DFT results

DFT (r2SCAN) predicts that UPuFeRu (space group F-43m) has a Pu–Fe nearest-neighbor distance of 2.79 Å, a U–Pu nearest-neighbor distance of 2.79 Å and a U–Ru nearest-neighbor distance of 2.79 Å.
DFT (r2SCAN) gives YbCu₂Ge₂ (space group I4/mmm, no. 139) a principal EFG component Vzz at the Cu site of -0.34 ×10²¹ V/m², an asymmetry parameter η of the Cu EFG tensor of 0.00, a magnitude of e²qQ/h at the Cu site of 1.79 MHz, a highest ν_NQR(Cu) of 0.897 MHz, a principal EFG component Vzz at the Ge site of 5.50 ×10²¹ V/m² and an asymmetry parameter η of the Ge EFG tensor of 0.00.
hybrid DFT (HSE06) gives SrAg₂PbCl₆ (space group R-3, no. 148) a computed energy band gap of 4.5 eV.
DFT (r2SCAN) predicts that MgPdAuIn (space group F-43m, no. 216) has an imaginary part of the interband dielectric function at 3 eV of 13 and an imaginary part of the interband dielectric function at 5 eV of 4.6.